First-principles data

Crystal & Space group & Case & Theory & Calculated band gap [eV] \\
\hline
Au8Ag3 & C2/m & -1.5% biaxial strain in the (001) plane & HSE06 & 0.00 \\
intermetallic ZrNbIr$_{10}$ & No. 12 & - & r2SCAN+SOC & 0.00 \\
intermetallic Cr$_3$RuAl$_4$ & No. 123 & - & r²SCAN & 0.00 \\
InAl$_4$NSb$_4$ & No. 82 & pressurized to 1 GPa & TASK & 1.39 \\